Formula & Symmetry & System & Method & Remark & Result \\
\hline
monoclinic TiWNi2Si2 & P2_1/m, no. 11 & - & DFT-r2SCAN & - & volume 12.7 Å³/atom \\
tetragonal TiNbMo2 & P4/mmm, no. 123 & Ag_Mo, 1 out of 16 & DFT-r2SCAN & doubtful & substitution energy 0.33 eV \\
tetragonal Pd6AgSb & P4/mmm, no. 123 & - & DFT-r2SCAN & - & density of states within about 0.4 eV of the Fermi level 0.727 states/eV per atom \\
LaRu2GeP & I4mm & neutral La interstitial, 25-atom cell, from the pure elements & optB86b-vdW & doubtful: it includes the strain energy of another functional's geometry & defect formation energy 6.02 eV \\
Ta4NbC5 & - & slab model of the (001) surface, slab thickness of about 9 Å & HISS & - & work function 3.39 eV \\
wolframite-type magnesium molybdate & - & Pd_Mg, 1 out of 4 & BLYP & - & net spin moment of the cell 1.999 μB; largest spin moment on one atom 1.157 μB \\
Sr2Ir5Ge4 & Fmmm & neutral Ir vacancy (site 2 of 3), 33-atom cell, from the pure elements & BEEF-vdW & doubtful: it includes the strain energy of another functional's geometry & defect formation energy 0.85 eV \\
Co2ZnSi & - & slab model of the (110) surface, thickness: approx. 11 Å, indexing: ordered cell & DFT-r2SCAN & - & work function 4.87 eV \\
orthorhombic CrMoFe & Cmmm, no. 65 & - & PBEsol+DMFT & - & largest lasting moment of a d shell in the paramagnet 1.705 μB; largest instantaneous moment of a d shell 2.307 μB \\
tetragonal K2LiAg3V2O8 & P-4, no. 81 & - & DFT-r2SCAN & doubtful: it relaxed to a cell whose proportions differ from the given one's by over 8% & energy of formation -1.87 eV/atom \\
orthorhombic LaFeSi2(100) surface & Cmcm, no. 63 & 4.1 Å thick layer & DFT-r2SCAN & - & surface energy 1.62 J/m2 \\
orthorhombic CdIn11Al12N24 & Amm2, no. 38 & - & DFT-r2SCAN & doubtful: the moment doesn't fit the electron count, so bands are partly filled on this k-mesh & largest spin moment on one atom 0.192 μB \\